{"compound": "Ge2Si", "space_group": "Imma", "system": "(013)-oriented surface", "method": "DFT-r2SCAN", "surface energy σ [J m-2]": 1.32}
{"compound": "TaNiPt", "space_group": "I4mm", "system": "neutral nickel vacancy (VNi), Ni-rich", "method": "DFT-r2SCAN", "E_form [eV]": 1.54}